Computed values

1. alpha-quartz SiO$_{2}$, carbon–carbon complex (C$_{\mathrm{O}}$–C$_{\mathrm{Si}}$), charge 0, C1 symmetry: HSE06 at r²SCAN's lattice C–C bond length at the defect 1.355 Å, mean C–O bond length (2 bonds, defect C atom nearest to O) 1.327 Å
2. bixbyite (Ia-3) In$_{2}$O$_{3}$ with a hydroxylated (111) face carrying bridging OH at an areal density of 3.4 nm⁻², surface O atom (bonded to H and 3 In; donating an H bond to S; 0.9 Å below the adsorbate-free surface's top heavy atom) beside reacted EtSH (split into C2H5S (on In) and H (on O)), coverage 0.56 per nm²: r²SCAN on r²SCAN+rVV10 geometries (remark: other products may be lower) O Bader charge (ground state) -1.33 e, O Bader charge (core-hole state, incl. hole charge) -0.88 e
3. Rh3 adsorbed on single-layer 1T-PtSe$_{2}$, lowest flat-lying form: r²SCAN+rVV10 (remark: the flat form isn't level) closest Rh···Rh contact within the cluster 2.47 Å, closest contact with a surface Se atom 2.29 Å, cluster charge by Bader (QTAIM) partitioning 0.22 e, Hirshfeld net spin population N↑ − N↓ of the cluster 1.1 μB, adhesion energy of the cluster to the support, without cluster relaxation energy (positive = attractive) 5.80 eV
4. dipolar dissociation (DD) channel e⁻ + MoO$_{2}$I$_{2}$ → I⁻ + [MoO$_{2}$I]⁺ + e⁻ (gas phase): ωB97M-V//ωB97X-D3(BJ) (remark: not checked against measurements) thermochemical threshold at 0 K 8.85 eV
5. gas-phase reaction Al(CH3CH(CH2)CH3)2(EtCp) → AlH(CH3CH(CH2)CH3)(EtCp) + CH3C(CH2)CH3: CCSD(T)//PBE0-D3(BJ) (remark: the same calculation in ωB97M-V missed its lab check on main-group barriers) one-step enthalpy of activation, 298 K 141.0 kJ/mol
6. polar orthorhombic Pca2₁ Hf$_{0.5}$Zr$_{0.5}$O$_{2}$ with an O vacancy at the 180° domain wall on (010), with the tetragonal pattern reversed and the polar layers in register, which is locally Pbca, cations ordered in planes that alternate along c, charge 0, defect at (0.25, 0.25, 0.25) of the non-polar parent's cell, 4-fold O site, one defect per 53 Å² of wall, wall moving with oxygen crossing the cation plane: r²SCAN on r²SCAN+rVV10 geometries (remark: not checked against measurements) activation energy for the domain wall to step through the defect (easier direction) 0.822 eV, energy barrier for the domain wall to step through the defect in the harder direction 0.823 eV, ΔE$_{barrier}$ for the DW to pass the defect, overall, easier direction 0.822 eV, maximum cumulative energy rise as the domain wall passes the defect, harder direction 0.823 eV, activation energy for motion of an equal area of pristine domain wall 0.774 eV
7. Si(111) with one H bonded to every outermost Si atom, etch step (*Si)SiBr3 + Br(g) → *Si• + SiBr4(g) (Br• breaking the last Si-Si back bond), 1.15 nm² cell: HSE06-D3(BJ)//r²SCAN+rVV10 with a CCSD(T) cluster correction (remark: not checked against measurements; without the halogen atom's spin-orbit coupling) adsorption energy of the reactant in the initial state, negative when bound -0.15 eV, E$_{rxn}$, isolated reactants to isolated products -0.57 eV
8. aminosilane (CH3)3Si-N(CH3)2 on an otherwise adsorbate-free Pd(111) facet, coverage 0.95 per nm², intact: r²SCAN+rVV10 (remark: this method missed its lab check) adsorption energy E$_{ads}$ (negative = exothermic) -1.54 eV
9. antipolar orthorhombic ZrO$_{2}$ (space group Pbca) in which lanthanum and silicon substitute for 6.25% and 3.12% of the cations, respectively, and 1.56% of the oxygen sites are left empty to compensate, stress-free, one quasi-random Zr29La2SiO63 cell: r²SCAN+rVV10 (remark: not checked against measurements) shortest axis of the pseudocubic unit cell 5.078 Å, b$_{pc}$ (a$_{pc}$ ≤ b$_{pc}$ ≤ c$_{pc}$) 5.131 Å, long-axis lattice parameter of the pseudocubic cell 5.271 Å
10. CH$_{3}$CCHC–ScSi(010) adsorption system (scandium/silicon surface termination, Miller indices in the c < a < b setting): optB88-vdW//rev-vdW-DF2 (remark: the same calculation in rev-vdW-DF2 missed its lab check) formation energy referenced to gas-phase CH$_{4}$ and H$_{2}$ 3.90 eV
11. monoclinic HfO2 in P21/c, C on O's site, on the O site with 3 Hf neighbours at a mean 2.08 Å, net spin 0 μB at charge +6 and 1 μB at charge +5: HISS (remark: it has rearranged away from the named sites; one charge is never the lowest (negative U); an unsure charge correction) ΔQ (+6/+5) 3.27 amu^½ Å, largest atom displacement on changing charge state, +6/+5 0.26 Å
12. CN-covered Al-terminated γ-TiAl(110), 1.37 nm² cell: optB88-vdW//rev-vdW-DF2 (remark: not checked against measurements) average formation energy per adsorbate at a coverage of 0.7 nm⁻², relative to gas-phase CH$_{4}$, NH$_{3}$ and H$_{2}$ 1.20 eV, average formation energy per adsorbate at a coverage of 2.9 nm⁻², relative to gas-phase CH$_{4}$, NH$_{3}$ and H$_{2}$ 1.09 eV
13. gas-phase electron–OsO$_{2}$Cl$_{2}$ collision process yielding the OsOCl$_{2}$⁺ fragment ion, a neutral O atom and 2 free electrons: ωB97M-V//ωB97X-D3(BJ) (remark: not checked against measurements) thermochemical threshold at 0 K 13.74 eV
14. Ni(Me-amd)2 adsorbed on Ni/Si-terminated NiSi(111), Me-amd: N,N'-dimethylacetamidinate: detailed balance with unit sticking on RPBE//rev-vdW-DF2 (remark: the same calculation in rev-vdW-DF2 missed its lab check on binding energies) log10 of the thermal desorption rate constant k$_{des}$ in s⁻¹ at 200 °C -1.6, log10 of the thermal desorption rate constant k$_{des}$ in s⁻¹ at 300 °C 2.5, log10 of the thermal desorption rate constant k$_{des}$ in s⁻¹ at 400 °C 5.4
15. 4H-SiC in P63mc, B on Si's site next to a vacancy of Si, on the hexagonal site of Si and the hexagonal site of Si, net spin 1 μB at charge 0 and 0 μB at charge -1: HISS (remark: the same atoms are lower as another defect; may be a broken-symmetry spin state; the spin is unsure; this method missed its lab check) (0/-) charge transition level above the VBM 1.18 eV, (0/-) charge transition level below the CBM 2.50 eV
16. W in Im$\bar{3}$m, in compression along [111], other stresses relaxed: RPBE true compressive stress at 0.8% compression 3.01 GPa, true compressive stress at 2% compression 7.95 GPa, true compressive stress at 4% compression 17.7 GPa, true compressive stress at 6% compression 29.6 GPa, true compressive stress at 8% compression 43.9 GPa, true compressive stress at 10% compression 60.8 GPa